{"formula": "C2CuV5", "sg": "#71", "xc": "PBEsol", "remark": "without LO-TO splitting", "highest-frequency Γ mode without LO–TO splitting [cm-1]": 673}
{"formula": "Al6AsN5", "sg": "#146", "xc": "r²SCAN", "CBM effective mass [mₑ]": 0.26}
{"formula": "C2H12In2N2", "sg": "#14", "xc": "HSE06+D3(BJ)", "remark": "doubtful: it includes the strain energy of another functional's geometry", "E_f [eV/atom]": -0.02}
{"formula": "CdFe3O4", "sg": "#166", "xc": "PBEsol", "E_f [eV/atom]": -0.77}